Calculated properties

[r2SCAN+D3(BJ)+SOC] Ba3HfTi2P6 (C2/m, monoclinic): heat of formation = -1.19 eV atom⁻¹
[DFT (PBEsol)] Rb2Ag2SeTe (P-6m2, hexagonal): heat of formation = -0.62 eV atom⁻¹
[DFT (LDA)] Ga2AlAsSb2 (I-4m2, tetragonal): heat of formation = 0.02 eV atom⁻¹
[DFT (PBEsol)] NaLiAgAs (F-43m, cubic): heat of formation = -0.34 eV atom⁻¹